{"compound": "cadmium zinc telluride CdZnTe2", "space_group": "P-4m2", "system": "[001] axis strained uniaxially by -1.6%", "method": "DFT-PBE", "electron effective mass [mₑ]": 0.06}
{"compound": "Pb2SbNbO6", "space_group": "Amm2", "system": "+2.4% biaxial strain in the (001) plane", "method": "HSE06@PBE", "theoretical band gap [eV]": 1.44}